In2CTe(11-20) surface (space group R3m), 6.0 Å film by DFT-PBE => specific surface energy 0.52 J/m²
ordered PbS0.5Se0.5(100) surface (space group P4/nmm), 6.4 Å film by DFT-PBEsol => specific surface energy 0.51 J/m²
NbMo2(100) surface (space group Fmmm), 4.8 Å film by DFT-PBEsol => specific surface energy 3.40 J/m²
SnS(110) surface (space group Pnma), 5.6 Å film by PET-OMAD-S (machine-learned potential) => specific surface energy 0.54 J/m²
zinc-blende GaN(110) surface (space group F-43m), 11.2 Å film by Tersoff (force field) => specific surface energy 2.04 J/m²
ordered Sn0.5Ge0.5O2(100) surface (space group I-4m2), 7.8 Å film by MACE-MPA-0 (machine-learned potential) => specific surface energy 0.76 J/m²
Zr2Si(101) surface (space group I4/mcm), 8.2 Å film by PET-MAD-S 1.6 (machine-learned potential) => specific surface energy 2.04 J/m²
TiSi(100) surface (space group Cmmm), 9.1 Å film by PET-MAD-S 1.6 (machine-learned potential) => specific surface energy 1.74 J/m²
Sn2SbBr (space group P-6m2), (11-20) surface, 6.4 Å film by DFT-PBEsol => specific surface energy 0.40 J/m²
In2AlP2Sb (space group Imm2), (010) surface, 8.6 Å film by DFT (LDA) => specific surface energy 0.74 J/m²
MoFeAl6(010) surface (space group C2/m), 7.3 Å film by EAM (force field) => specific surface energy 1.19 J/m²
K2Au3(100) surface (space group Immm), 9.7 Å film by DFT-PBEsol => specific surface energy 0.45 J/m²
Li2PtSb(110) surface (space group F-43m), 6.7 Å film by SevenNet-l3i5 (machine-learned potential) => specific surface energy 0.52 J/m²
Sr4As2O(100) surface (space group I4/mmm), 9.7 Å film by MACE-MPA-0 (machine-learned potential) => specific surface energy 0.59 J/m²
BaSb2 (space group C2/m), (010) surface, 7.7 Å film by DFT-PBE => specific surface energy 0.31 J/m²
B2 CoAl (space group Pm-3m), (110) surface, 11.9 Å film by DFT-PBEsol (remark: doubtful: it includes the strain energy of another functional's geometry) => specific surface energy 2.36 J/m²
TiMoAl6 (space group C2/m), (010) surface, 7.6 Å film by PET-OMAD-S (machine-learned potential) => specific surface energy 1.89 J/m²
IrNiSi2(010) surface (space group Pmc21), 6.0 Å film by DFT-PBE => specific surface energy 2.63 J/m²
Li2AuGa(110) surface (space group F-43m), 10.9 Å film by PBE+rVV10L (remark: doubtful: it includes the strain energy of another functional's geometry) => specific surface energy 1.00 J/m²
NaCd(010) surface (space group Pmmn), 13.1 Å film by PBE+D2 (remark: doubtful: it includes the strain energy of another functional's geometry) => specific surface energy 0.80 J/m²
tetragonal WSi2(110) surface, 6.8 Å film by optB88-vdW (remark: doubtful: it includes the strain energy of another functional's geometry) => specific surface energy 2.33 J/m²
fluorite CaF2(111) surface, 9.2 Å film by DFT-PBEsol (remark: doubtful: it includes the strain energy of another functional's geometry) => specific surface energy 0.36 J/m² [expt.: surface energy 0.45 J/m² (fluorite, single crystal, (111) face, cleavage)]
ordered CaCl1.5Br0.5(11-20) surface (space group P-6m2), 11.8 Å film by revPBE+D3(BJ) (remark: doubtful: it includes the strain energy of another functional's geometry) => specific surface energy 0.21 J/m²
purple plague (Al2Au), (111) facet, 10.4 Å film by DFT-PBEsol => specific surface energy 1.22 J/m²
HfZrTiN3(010) surface (space group Imm2), 4.5 Å film by DFT-PBEsol (remark: doubtful: it includes the strain energy of another functional's geometry) => specific surface energy 1.67 J/m²
ordered Ga0.5Al0.5P0.5Sb0.5(11-20) surface (space group R3m), 6.2 Å film by DFT-PBE => specific surface energy 0.57 J/m²
FePtSi4(11-20) surface (space group R-3m), 7.6 Å film by DFT-PBE (remark: doubtful: it includes the strain energy of another functional's geometry) => specific surface energy 1.38 J/m²
K2S3 (space group Cmc21), (100) surface, 14.3 Å film by DFT-PBEsol => specific surface energy 0.27 J/m²
corundum-type Ti2O3 (space group R-3c), (10-11) surface, 6.3 Å film by MACE-MPA-0 (machine-learned potential) => specific surface energy 1.26 J/m²
rhombohedral Bi(11-20) surface (space group R-3m), 9.1 Å film by DFT-PBEsol => specific surface energy 0.43 J/m² [expt.: Bi (phase not stated): mean surface energy 0.501 J/m² (509 to 518 K)]
Ga4Al2Sb3As3(010) surface (space group Cm), 6.3 Å film by DFT-PBEsol => specific surface energy 0.65 J/m²
GaAs(0001) surface (space group R-3m), 20.0 Å film by DFT-PBEsol => specific surface energy 1.27 J/m² [expt.: GaAs (F-43m): surface energy 0.87 J/m² ((110) face, fracture energy, fracture experiments)]